formula; system; theory; remark; result
polar orthorhombic (Pca21) HfO2 with In on 12.5% of the cation sites and compensating vacancies on 3.12% of the O sites; stress-free, one quasi-random Hf28In4O62 cell, single domain, axis 1 the long one and 3 along the polarization as counted from fluorite; r2SCAN+rVV10; not checked against measurements; "C11 359 GPa; C22 388 GPa; C33 381 GPa; C23 133 GPa; C13 110 GPa; C12 147 GPa"
polar orthorhombic (Pca21) Hf0.5Zr0.5O2 with Ge on 6.25% of the cation sites; (001) film at -3% biaxial strain, one quasi-random Hf15Zr15Ge2O64 cell, single domain, axis 1 the long one and 3 along the polarization as counted from fluorite; r²SCAN; not checked against measurements; "C11 450 GPa; C22 384 GPa; C33 391 GPa; C23 157 GPa; C13 134 GPa; C12 203 GPa"
Pca2₁ HfO₂ with 6.25% Ba on cation sites, compensated by vacancies on 3.12% of O sites; stress-free, one Hf₃₀Ba₂O₆₂ SQS, monodomain, 1 = long axis, 3 = polarization direction with fluorite as the nonpolar reference; HSE06; not checked against measurements; "C11 328 GPa; C22 341 GPa; C33 356 GPa; C23 107 GPa; C13 91 GPa; C12 114 GPa"
wurtzite GaN with Sc on 33.3% of the cation sites, with the dopants confined to every second basal plane; stress-free, Ga32Sc16N48 cell, single domain; LDA; not checked against measurements; "C11 292 GPa; C12 135 GPa; C13 125 GPa; C33 262 GPa; C44 65 GPa"